crystal  space group  system  method  remark  result
Au4Mg3In5  P-43m  -  PBEsol  -  lowest q = 0 optical phonon frequency ν_opt (minus sign if imaginary) 62.77 cm⁻¹
Ag2GaY2  Cmmm, no. 65  -  PBEsol  -  cell volume per atom 21.5 Å³ per atom
V2Pt3Ir3  P-6m2  -  r2SCAN+SOC  -  formation energy -0.45 eV per atom
CaO2Sr  R-3m, no. 166  -  GW (G0W0@r2SCAN)  -  calculated bandgap energy 5.41 eV
Ga2AlBSb4  P3m1  -  MACE-MPA-0 (machine-learned potential)  without LO-TO splitting  top zone-centre optical mode 448 cm⁻¹
Al5GaN4P2  P3m1, no. 156  at 4.5 gigapascals  PBEsol+D3(BJ)  -  calculated bandgap energy 0.00 eV
tetragonal SrHfO3  I4/mcm  -  optB88-vdW  -  cell volume per atom 13.7 Å³ per atom
MgS2Se4Zn5  Cm, no. 8  uniaxially strained by -0.5% along [001]  PBEsol  -  ε(0) 9.2
strontium hexafluoroplumbate  Fm-3m, no. 225  -  r²SCAN  -  average electronic part of the relative permittivity 1.915; static refractive index n(0) averaged over directions 1.384; birefringence n_∥ − n_⊥ relative to the optic axis 0.000
Ca2H5Ir  I4mm, no. 107  -  PBEsol  -  cell volume per atom 11.4 Å³ per atom
PdRh2Si2  P4/mbm, no. 127  -  TM  -  formation energy -0.82 eV per atom
Au5Ag  P-62m  -  PBEsol  -  lowest q = 0 optical phonon frequency ν_opt (minus sign if imaginary) 47.98 cm⁻¹